r2SCAN+rVV10 predicts that hexagonal Co$_{13}$Pt$_3$ [P$\bar{6}$m2, no. 187] has a mass per unit volume of 12.07 g/cm^3, a ΔE vs. competing phases of 40 meV atom⁻¹, a cohesive energy of 5.25 eV atom⁻¹ and a DOS at E$_F$ of 0.82 per eV per atom.

r2SCAN+rVV10 gives rhombohedral lead metagermanate [R$\bar{3}$, no. 148] a mass per unit volume of 7.25 g/cm^3, a ΔE vs. competing phases of -16 meV atom⁻¹ and a cohesive energy of 4.83 eV atom⁻¹. Measurements on PbGeO3 (phase not stated) find a density of 6.54 g/cm³ (single crystal).

DFT (LDA) gives the (0001) surface plane of rhombohedral diantimony tritelluride [R$\bar{3}$m, no. 166] a γ$_{surf}$ of 0.2 J m⁻².

DFT-HSE06 predicts that rhombohedral KPd$_2$O$_3$ [R$\bar{3}$m, no. 166] (temperature: 300) has a maximum directional lattice thermal conductivity κ$_{lat}$ at T = 300 K (BTE with HSE06 force constants) of 12.34 W/mK, an average lattice thermal conductivity without isotope scattering at 300 K from the Boltzmann transport equation using HSE06 of 9.55 W/mK, a Γ$_{4ph}$/Γ$_{total}$ of heat-carrying modes (300 K, BTE, HSE06) of 11.1 %, a mean free path above which phonons carry half of the heat at 300 K (Boltzmann transport, HSE06) of 33.9 nm, an a-axis lattice thermal conductivity at 300 K (BTE, HSE06) of 12.34 W/mK and a bb component of the lattice thermal conductivity tensor at 300 K (BTE with HSE06 force constants) of 12.34 W/mK.